Calculated properties

## HfZr4TiN6 in P3m1, trigonal, Mo_Zr center (site 1 of 4), on 1 of 16 sublattice sites
GGA-PBEsol results
substitutional energy: 3.16 eV

## 1T-SiTe2 in P-3m1
DFT-LDA results
computed energy gap: 0.00 eV

## ReO3 in P6/mmm, (10-10) surface, 6.2 Å film
HSE12s+SOC results
remark: doubtful
work function: 7.06 eV
observed: ReO3 (Pm-3m): work function = 6.75 eV (film, polycrystalline)

## Mg2NiAl3 in P63/mmc, hexagonal
GGA-PBEsol results
DOS near E_F (about ±0.4 eV): 0.330 states/eV per atom
G_Hill: 50.25 GPa
VRH Young's modulus: 126.3 GPa
C11: 149.6 GPa
C12: 59.37 GPa
C13: 44.91 GPa

## Pt7Cu2 in P-31m
r²SCAN results
C33: 365.6 GPa
C44: 56.15 GPa
Poisson's ratio (Voigt–Reuss–Hill average): 0.355
longitudinal wave velocity of the polycrystalline aggregate: 4.327 km/s
speed of sound (shear waves, polycrystal): 2.050 km/s
Debye temperature from elastic constants: 281.1 K

## TaPt8 in I4/mmm, tetragonal, (001)-oriented surface, film 5.9 angstroms in thickness
HSE results
work function: 5.30 eV

## CuAu-ordered CuInS2 in P-4m2, Si substituting for S, 1 in 16
r²SCAN results
lattice parameter along the a axis: 3.931 angstrom
unit-cell parameter c: 5.538 angstrom
avg. dopant–NN distance (4 neighbors): 2.440 angstrom
volume change per atom: 0.814 %

## cubic barium stannate, Co_Sn center, on 1 of 8 sublattice sites
HSE results
remark: doubtful: it includes the strain energy of another functional's geometry
substitutional energy: 3.58 eV

## MgGaAlS3Te in P1, triclinic
GGA-PBEsol results
electron effective mass: 0.28 m_0

## ScTiNi in Pnma, orthorhombic, Zr_Sc center, on 1 of 8 sublattice sites
r²SCAN results
substitutional energy: 0.16 eV

## CdSn2Te3 in I4/mmm
r²SCAN results
volume: 30.8 Å3/atom

## MnAl5 in P6322, hexagonal, (10-10)-oriented surface, film 12.4 angstroms in thickness
DFT-LDA results
remark: doubtful
DOS near E_F (about ±0.2 eV): 0.561 states/eV per atom

## MgSn3O4, neutral Mg vacancy in a sheet, 32-atom cell
DFT-LDA results
cell spin magnetic moment: 2 μ_B
maximum local spin moment: 0.326 μ_B

## IrFe4Ru4 in I4/mmm, tetragonal
PET-OMat-S (machine-learned potential) results
C44: 215.5 GPa
Γ-point frequency of the computational cell's topmost phonon branch: 269.7 cm^-1
mixing energy relative to IrRu8 and IrFe8 in the I4/mmm structure: 30.18 meV atom⁻¹
Poisson's ratio (Voigt–Reuss–Hill average): 0.230
longitudinal wave velocity of the polycrystalline aggregate: 6.188 km/s
speed of sound (shear waves, polycrystal): 3.665 km/s

## gamma′-TaCo3, Pd_Ta center, on 1 of 8 sublattice sites
GGA-PBEsol results
lattice parameter along the a axis: 3.598 angstrom
avg. dopant–NN distance (12 neighbors): 2.521 angstrom
volume change per atom: 0.737 %

## NbW3S7Se in P3m1, neutral S-on-W antisite (site 2 of 3), 36-atom cell
r2SCAN+D3(BJ) results
avg. 1NN radial relaxation around the defect (+ outward, − inward): 0.062 angstrom
greatest distance moved by any host atom: 0.108 angstrom

## NbWMo2 in F-43m, cubic, (110)-oriented surface, film 9.0 angstroms in thickness
DFT-LDA results
work function: 4.83 eV

## NiAs-type magnesium selenide, (10-10)-oriented surface, film 10.0 angstroms in thickness
GGA-PBEsol results
computed E_g^dir: 2.056 eV
observed: bulk MgSe (zincblende, F-43m): band gap = 4.0 eV

## SrZn2Al2, (100)-oriented slab, slab thickness of about 8 Å, surface indexed in the ordered cell
r²SCAN results
work function: 3.71 eV

## Fe3Co2Pt3Ni4 in Pmm2, orthorhombic, Ga_Ni center (next to 4 Fe, 2 Ni and 6 Pt), on 1 of 16 sublattice sites
PET-OMat-S (machine-learned potential) results
substitutional energy: -0.57 eV

## CdGa4Sb4S in R3m, (11-20) surface, 4.3 Å film
GGA-PBEsol results
E_surf: 0.43 J/m²

## BaScV2O8 in P-3m1, trigonal, Vac_O^0 center (1-fold site), 36-site supercell
BLYP results
DOS near E_F (about ±0.4 eV): 0.457 states/eV per atom
DOS spin polarization near E_F: -11.05 %
cell spin magnetic moment: 0.694 μ_B
maximum local spin moment: 0.132 μ_B

## HoIn3 in Pm-3m, (111) surface, 5.3 Å film
PBEsol+SOC results
E_surf: 0.83 J/m²

## InAl2BP4 in Pm, monoclinic, Si_P center (site 4 of 4), on 1 of 16 sublattice sites
GGA-PBEsol results
substitutional energy: 0.93 eV

## Pt3Ga, (101) film, about 9 Å thick, with Pd for the outermost Pt
EV93 results
DOS near E_F (about ±0.2 eV): 0.684 states/eV per atom

## AuCu4Sn in F-43m, cubic, V_Au^0 center, 24-atom supercell, referenced to the pure elements
r²SCAN results
remark: doubtful
E_f: 0.66 eV

## K2Cd3SnP4 in P1, triclinic, Ar_i^0 center, 30-atom supercell, referenced to the pure elements
GGA-PBEsol results
E_f: 2.36 eV

## Ni4Zn3Ge in I4/mmm, tetragonal
GGA-PBEsol results
ΔE_f: -0.28 eV atom⁻¹

## Pd2SeS3 in P21, (100) surface, 17.3 Å film
HSE results
computed energy gap: 1.48 eV

## Y2ZrPd9 in P4/mmm, tetragonal, H_i^0 center, 24-atom supercell, referenced to the pure elements
HSE results
remark: doubtful: it includes the strain energy of another functional's geometry
E_f: -0.32 eV

## Rh3In4 in R-3m, (0001) surface, 21.7 Å film
vdW-DF-cx results
work function: 4.44 eV

## CsRb4I5 in R-3m, rhombohedral, (11-20)-oriented surface, film 10.4 angstroms in thickness
r²SCAN results
E_vac − E_CBM: 1.36 eV